First-principles data

## perovskite KMgF3 (Pm-3m), share: 50
PBE0 with 50% exact exchange results
band gap by PBE0 with 50% exact exchange: 13.45 eV